Computed values

crystal  symmetry  case  method  remark  result
diamond-cubic carbon  -  interstitial N diffusion, charge state 0, unpaired electrons: 1  RPA+ on r²SCAN's orbitals  The program warned of lost_moment  ΔEm for three-dimensional migration 1.80 eV
Ca5MnO6 (calcium manganese oxide)  C2/m, monoclinic  (101)-oriented surface, Ca5MnO6 termination above Ca5MnO6  r²SCAN+U  -  surface relaxation Δz of the outer O atoms (relative to the slab center, outward positive) -0.05 Å; surface relaxation Δz of the outer Ca atoms (relative to the slab center, outward positive) -0.01 Å; surface relaxation Δz of the outer Mn atoms (relative to the slab center, outward positive) -0.19 Å